Computed values

When cubic perovskite CsPbI3 is calculated with DFT-PBE (remark: without LO-TO splitting), the highest phonon wavenumber at q = 0 (without LO–TO splitting) is 62 cm^-1.

We ran DFT-PBE on Ba2SnTiO6 (Pmm2) and found that its unit cell dimension a is 4.110 Å, its unit-cell edge length b is 8.165 Å, its c-axis lattice parameter is 4.195 Å, its D_calc is 6.336 g/cm³, its average distance from each atom to its closest neighbor is 2.155 Å and its minimum Sn–neighbor distance d_min is 2.055 Å.